[PBE] tetragonal DyNi₄B₄ [#86]: ΔHf = -0.4 eV/atom
[r²SCAN] IrTeO6 [R-3]: ΔHf = -0.7 eV/atom